Simulation summary

Task: estimate the r2SCAN result for Fe₇Ni₅ in Cmmm.
Answer: modulus of rigidity (G) 63 GPa and modulus of elasticity in tension 171 GPa

Q: What does r2SCAN+rVV10 give for HgCd₂Te₃ in Cmc2₁?
A: The modulus of rigidity (G) is 13 GPa and the modulus of elasticity in tension is 35 GPa.

Q: What does r2SCAN give for BeGeP₂ in I-42d?
A: The modulus of rigidity (G) is 71 GPa and the modulus of elasticity in tension is 169 GPa.

Q: What does r2SCAN give for GdAu in Cmcm?
A: The modulus of rigidity (G) is 23 GPa and the modulus of elasticity in tension is 64 GPa.

Q: What does r2SCAN+rVV10 give for ordered Mg₀.₄Cd₀.₂Zn₀.₄Te in I-4m2?
A: The modulus of rigidity (G) is 17 GPa and the modulus of elasticity in tension is 44 GPa.

Q: What does r2SCAN give for alpha-Sr2VO4 in I4/mmm?
A: The modulus of rigidity (G) is 78 GPa and the modulus of elasticity in tension is 200 GPa.

In the lab, LiAlSi2O6 (C2/c) shows a shear modulus of 72 GPa (spodumene, single crystal, 298 K, isotropic aggregate value). In the lab, LiAlSi2O6 (keatite type, P41212) shows a Young's modulus of 118 GPa (ceramic).
Q: What does r2SCAN give for LiAlSi₂O₆ in C2/c?
A: The modulus of rigidity (G) is 85 GPa and the modulus of elasticity in tension is 215 GPa.

Q: What does r2SCAN give for La₂Zr₂O₅S₂ in I4/mmm?
A: The modulus of rigidity (G) is 53 GPa and the modulus of elasticity in tension is 139 GPa.

Q: What does r2SCAN+U give for CuP₃O₉ in P2₁2₁2₁?
A: The modulus of rigidity (G) is 43 GPa and the modulus of elasticity in tension is 101 GPa.

Q: What does r2SCAN+U give for RaCaCrF7 in P21/c?
A: The modulus of rigidity (G) is 24 GPa and the modulus of elasticity in tension is 64 GPa.

Task: estimate the r2SCAN+rVV10 result for ZnAlPSe in Pca2₁.
Answer: modulus of rigidity (G) 39 GPa and modulus of elasticity in tension 99 GPa

Task: estimate the r2SCAN result for BaGeSi₃O₉ in P-6c2.
Answer: modulus of rigidity (G) 70 GPa and modulus of elasticity in tension 180 GPa